Computed values

- gaseous Ru(allyl)Br(CO), name: (allyl)bromo(carbonyl)ruthenium: ωB97X-D3(BJ) zero-point energy 2.222 eV
- the Σ21 (541)[-111] symmetric tilt grain boundary in fcc Ag: PBEsol (remark: the same calculation in r2SCAN missed its lab check; may depend on the cell's size) grain boundary energy 0.589 J/m²
- initially clean α-Al<sub>2</sub>O<sub>3</sub>(0001) surface after adsorption of 7.3 HBr molecules per nm², cell area 1.37 nm²: r2SCAN+rVV10 (remark: a rebuilt layer, which a real surface needn't reach) mean Bader charge before the modification (surface O bonded to 1 H of the added atoms) -1.71 e, mean Bader charge after the modification (surface O bonded to 1 H of the added atoms) -1.51 e, mean length of the intact back bonds to Al before the modification (surface O bonded to 1 H of the added atoms) 1.804 Å, mean length of the intact back bonds to Al after the modification (surface O bonded to 1 H of the added atoms) 1.948 Å
- a-HfO<sub>2</sub> (6.7 OH/nm²), reaction Hf(NMe2)4 → HfC8H24N4(H)* (in which the surface's O-H bond parts, with what it took from the surface in brackets; Hf(NMe2)4 = tetrakis(dimethylamido)hafnium) at a full inhibitor layer of CF3COOH (bound by CF3COOH + OH* → C2O2F3* + H2O; 4.2 per nm²), less one molecule per cell,, supercell area of 1.19 nm²: optB88-vdW//r2SCAN+rVV10 (remark: not checked against measurements; from a constrained structure, not a true saddle; one patch of a glass that a learned potential made) transition-state energy (relative to the separated reactants) -1.07 eV, activation barrier (from the adsorbed state) 0.13 eV, shift of the transition-state energy by the inhibitor (inhibited less uninhibited surface, each at its best site) 1.21 eV
- gaseous FeS2⁺, quartet, rearranged, cation of: iron disulfide: ωB97X-D3(BJ) Hirshfeld charge on the Fe atom 0.74 e, Hirshfeld charge on each S atom 0.13 e, Hirshfeld spin population on the Fe atom 3.49, Hirshfeld spin population on each S atom -0.24
- surface dissociation step CH<sub>3</sub>C(CH<sub>3</sub>)O* + * → CH<sub>3</sub>CCH<sub>3</sub>* + O* on N/Ti-terminated TiN(100): rev-vdW-DF2 (remark: this method missed its lab check) activation barrier from the adsorbed reactant 0.82 eV, energy of the transition state relative to the gas-phase reactant -0.14 eV
- N dangling bond (backed by two Si) near the interface of nitrided SiO2 on Si0.75Ge0.25(110) strained to Si, 0.3 Å into the amorphous SiO2 from interface 2, total charge 0, reaction: N• + H2 → N-H + H: HISS (remark: one path at one site in one model; the released atom ends up bonded, not free; not checked against measurements) reverse barrier 1.64 eV
- a-SiO<sub>2</sub> (4.1 OH/nm²), reaction Ru(chd)(CO)3 → Ru(chd)(CO)2* + CO (Ru(chd)(CO)3 = tricarbonyl(1,3-cyclohexadiene)ruthenium) at a full inhibitor layer of acetic acid (bound by AcOH + OH* → C2H3O2* + H2O; 3.4 per nm²), less one molecule per cell,, supercell area of 1.45 nm²: rev-vdW-DF2//r2SCAN+rVV10 (remark: not checked against measurements; one patch of a glass that a learned potential made; the slab has a lower form) transition-state energy (relative to the separated reactants) 1.05 eV, activation barrier (from the adsorbed state) 1.62 eV, shift of the transition-state energy by the inhibitor (inhibited less uninhibited surface, each at its best site) 0.06 eV, reaction energy (from the separated reactants to the adsorbed products) 0.90 eV, reaction energy (from the separated reactants to the separated products) 1.04 eV